Calculated properties

Compound & Symmetry & System & Theory & Remark & Result \\
\hline
Cu1 O6 Sc3 & P$\bar{1}$ & +3% biaxial strain parallel to (010) & LDA & - & strain-induced change in total energy 20.12 meV per atom; mean in-plane stress (negative in compression) 9.888 GPa \\
hexagonal boron nitride & - & sheared by +1.5% between the [0001] and [1$\bar{1}$00] axes & GFN1-xTB (tight binding) & - & strain-induced change in total energy 0.002 meV per atom; τ 0.005 GPa \\
2H-tungsten diselenide & P6$_{3}$/mmc & under uniaxial strain of +3% in the [11$\bar{2}$0] direction, other dimensions fixed & rev-vdW-DF2 & - & strain-induced change in total energy 10.01 meV per atom; σ$_{uniaxial}$ (tensile > 0) 5.066 GPa \\
Al2 Ru1 & I4/mmm & [110] axis strained uniaxially by -2.25% & MACE-MPA-0 (machine-learned potential) & - & strain-induced change in total energy 6.491 meV per atom; σ$_{uniaxial}$ (tensile > 0) -6.799 GPa \\
InGa2Al3Sb6 & P3m1 & -1% biaxial strain in the (11-20) plane & PBEsol & - & strain-induced change in total energy 1.926 meV per atom; mean in-plane stress (negative in compression) -1.043 GPa \\
rock-salt tin selenide & Fm$\bar{3}$m & [111] axis strained uniaxially by -1.5% & PET-OMat-S (machine-learned potential) & - & strain-induced change in total energy 0.622 meV per atom; σ$_{uniaxial}$ (tensile > 0) -0.471 GPa \\
3R-LaCuO$_{2}$ & - & [11$\bar{2}$0] axis strained uniaxially by +2% & PBEsol & - & strain-induced change in total energy 2.482 meV per atom; σ$_{uniaxial}$ (tensile > 0) 2.361 GPa \\
Bi1 Ga1 Mg2 O6 & R3 & under biaxial strain of -4.5% in the (10$\bar{1}$0) plane, other dimensions fixed & SevenNet-l3i5 (machine-learned potential) & - & strain-induced change in total energy 53.98 meV per atom; mean in-plane stress (negative in compression) -18.66 GPa \\
wurtzite BP & P63mc & +1.6% uniaxial strain along [11-20] & GFN1-xTB (tight binding) & - & strain-induced change in total energy 3.162 meV per atom; σ$_{uniaxial}$ (tensile > 0) 5.233 GPa \\
GeSi3 & Pmma & +2% uniaxial strain along [100] & LDA & - & strain-induced change in total energy 3.818 meV per atom; σ$_{uniaxial}$ (tensile > 0) 2.993 GPa \\
3R-MoSSe & - & -0.75% biaxial strain parallel to (0001) & rev-vdW-DF2 & - & strain-induced change in total energy 1.732 meV per atom; mean in-plane stress (negative in compression) -1.837 GPa \\
Be1 O2 Zn1 & I$\bar{4}$2d & +1.5% biaxial strain parallel to (100) & PBEsol & - & strain-induced change in total energy 2.338 meV per atom; mean in-plane stress (negative in compression) 3.163 GPa \\
Cd2 Mg1 S2 Te1 & P3m1 & +1.5% biaxial strain parallel to (0001) & LDA & - & strain-induced change in total energy 3.096 meV per atom; mean in-plane stress (negative in compression) 1.383 GPa \\
L12 Pt$_{3}$Ag & - & +2.4% biaxial strain parallel to (001) & HSE06 & doubtful & strain-induced change in total energy 8.005 meV per atom \\
bct silicon & I4/mmm & under uniaxial strain of +1.5% in the [001] direction, other dimensions fixed & WC & - & strain-induced change in total energy 2.696 meV per atom; σ$_{uniaxial}$ (tensile > 0) 2.647 GPa \\
zinc germanium nitride (ZnGeN$_{2}$) & R$\bar{3}$m & +1% biaxial strain parallel to (10$\bar{1}$0) & r²SCAN & - & strain-induced change in total energy 2.643 meV per atom; mean in-plane stress (negative in compression) 4.459 GPa \\
TiSiC2 & P3m1 & -3% uniaxial strain along [0001] & OFR2 & - & strain-induced change in total energy 5.059 meV per atom; σ$_{uniaxial}$ (tensile > 0) -4.064 GPa \\
Br4 K2 Rb1 Tl1 & P2/m & +1.2% biaxial strain parallel to (001) & r²SCAN & - & strain-induced change in total energy 0.617 meV per atom; mean in-plane stress (negative in compression) 0.217 GPa \\
AgInTe2 & I-42d & -0.8% biaxial strain in the (100) plane & r²SCAN & - & strain-induced change in total energy 0.559 meV per atom; mean in-plane stress (negative in compression) -0.333 GPa \\
delafossite CuGaO2 & R-3m & +1.6% uniaxial strain along [0001], other dimensions held & LDA & - & strain-induced change in total energy 4.464 meV per atom; σ$_{uniaxial}$ (tensile > 0) 8.381 GPa \\
Al4 Mg1 Sr1 & P6/mmm & [11$\bar{2}$0] axis strained uniaxially by +2% & r²SCAN & doubtful: the k-mesh, or the interpolation on it, may be too coarse & strain-induced change in total energy 0.920 meV per atom; σ$_{uniaxial}$ (tensile > 0) 0.865 GPa \\
B-vanadium pentoxide & C2/c & sheared by +4.5% between the [001] and [010] axes & N12 & - & strain-induced change in total energy 2.221 meV per atom; τ 1.546 GPa \\
Al2 As2 In1 N1 & I$\bar{4}$m2 & +3% biaxial strain parallel to (001) & PBEsol & - & strain-induced change in total energy 13.18 meV per atom; mean in-plane stress (negative in compression) 3.733 GPa \\
C4 Hf1 Si1 Zr2 & P3m1 & -0.75% biaxial strain parallel to (11$\bar{2}$0) & r²SCAN & - & strain-induced change in total energy 1.366 meV per atom; mean in-plane stress (negative in compression) -1.944 GPa \\